formula, system, theory, remark, d_I-Ti [Å], adsorbate–surface I–Ir bond length [Å], height above the topmost non-hydrogen atom of the adsorbate-free surface [Å]
"Ir(111), with a quarter layer of O in fcc hollows (2×2)", "I atom (bonded to Ti, and to Ir of the surface) of intact adsorbed TiI4, coverage 0.98 per nm²", r²SCAN+rVV10, "at best metastable, as a reacted form is lower; a bond of the surface opens", 2.97, 2.65, 1.5